3R-AgO2Sc | DFT-r2SCAN | electronic permittivity: 5.38 | lowest optical vibration: 93 cm⁻¹ | highest vibration at Γ, with the longitudinal shift: 689 cm⁻¹ | largest principal refractive index: 2.35 | largest principal Born charge of Sc: 4.29 e
BaCuSi (No. 194) | r²SCAN+rVV10 | density: 5.12 g/cm³ | energy above competing phases: 75 meV/atom | cohesive energy: 4.03 eV/atom | states at Fermi level: 0.67 per eV per atom